First-principles data

Task: estimate the DFT (r2SCAN) result for Zr4Co7Sn4 [P-43m, #215].
Answer: average volume per atom 16.1 Å³ per atom

Task: estimate the DFT (r2SCAN) result for Ge2(CN2)N2 [Pbca, #61].
Answer: average volume per atom 14.6 Å³ per atom

Q: What does r2SCAN+rVV10 give for Ir2BiSb5 [C2/m, #12]?
A: The shear modulus is 65 GPa and the modulus of elasticity is 163 GPa.

Q: What does r2SCAN+rVV10 give for the Nb3WC4(1 1 0) surface [Pm-3m, #221]?
A: The work function Φ is 3.72 eV.

Task: estimate the DFT (r2SCAN) result for KTiRu2O6 [Cmcm, #63].
Answer: calculated density 4.41 g/cm3, decomposition energy (negative if stable) 82 meV per atom, E_coh 5.38 eV per atom and DOS at the Fermi level 0.28 per eV per atom

Task: estimate the hybrid DFT (HSE06) result for Ba7Cu8PtSi16O48 [P1, #1] (remark: the magnetic order is undecided).
Answer: net spin moment 0.00 μB/atom

Q: What does DFT (r2SCAN) give for Co5Al3 [P4/mmm, #123]?
A: The calculated density is 6.85 g/cm3, the decomposition energy (negative if stable) is 40 meV per atom, the E_coh is 4.65 eV per atom and the DOS at the Fermi level is 0.33 per eV per atom.

Task: estimate the DFT (r2SCAN) result for Bi2Re3O12 [P-3m1, #164].
Answer: ΔHf -1.52 eV per atom

Task: estimate the DFT (r2SCAN) result for Ni3InAs [P-6m2, #187] (remark: the magnetic order is undecided).
Answer: maximum magnetic moment on an individual atom 0.22 μB, magnetisation μ0M 0.00 T, magnitude of the spin polarisation P at the Fermi energy 0.00 % and energy gain of the FM state over the most stable alternative spin configuration -3 meV per magnetic atom

Q: What does DFT (r2SCAN) give for the (010) surface of La2Os [Pnma]?
A: The work function Φ is 2.60 eV.

Task: estimate the DFT (r2SCAN) result for the (100) surface of Pt2CuB [Pnma].
Answer: γ_surf 1.49 J/m^2

Q: What does hybrid DFT (HSE06) give for Cs8Pb7SnO12 [Pm, #6]?
A: The computed E_gap is 3.07 eV.

Q: What does DFT (r2SCAN) give for La2Pd2Al [Immm, #71]?
A: The average volume per atom is 23.3 Å³ per atom.

Task: estimate the hybrid DFT (HSE06) result for BiCdO2Br [Amm2, #38].
Answer: computed direct gap Eg^dir 3.39 eV

Q: What does DFT (r2SCAN) give for Sc2Hf3N5 [I4/mmm, #139]?
A: The net spin moment is 0.00 μB/atom.

Task: estimate the r2SCAN+rVV10 result for Hf8Hg3B4Bi5 [P-6m2, #187].
Answer: ΔHf -0.46 eV per atom

Task: estimate the r2SCAN+U result for Ni(IO3)2 [P21].
Answer: net spin moment 0.00 μB/atom

Task: estimate the DFT (r2SCAN) result for Ba6Hf4O13 [P4/mmm].
Answer: bulk modulus K 116 GPa

Task: estimate the r2SCAN+rVV10 result for BeNiO3 [R-3, #148].
Answer: ΔHf -1.60 eV per atom

Q: What does DFT (r2SCAN) give for the Ti8O2N3(1 0 0) surface [C2/m, #12]?
A: The work function Φ is 4.52 eV.

Task: estimate the DFT (r2SCAN) result for the Ba2Ni2CuN2(0 1 0) surface [Cmce, #64].
Answer: ΔE_F* (r2SCAN) -2.90 eV

Task: estimate the an estimate of Ce³⁺'s light (r2SCAN+U ΔSCF and a learned potential's force constants) result for LiSr2Mg2AlN4 [P1].
Answer: estimated ΔE_Stokes(Ce³⁺) 0.52 eV and estimated spectral width of each of the two luminescence bands of trivalent cerium at 300 K 292 meV

Q: What does PET-MAD, in a cluster expansion on structures that the potential relaxed and DFT didn't give for TiPt5Si [P4/mmm, #123] (pair: Pt Ti)?
A: The antisite fraction at 1000 K from an MLIP-based cluster expansion is 0.0 % and the ordering energy ΔE_ord (CE trained on ML potential energies) is 238 meV per atom.

Task: estimate the r2SCAN+rVV10 result for hexagonal gadolinium sesquioxide.
Answer: maximum magnetic moment on an individual atom 6.84 μB, magnetisation μ0M 0.00 T and energy gain of the FM state over the most stable alternative spin configuration -5 meV per magnetic atom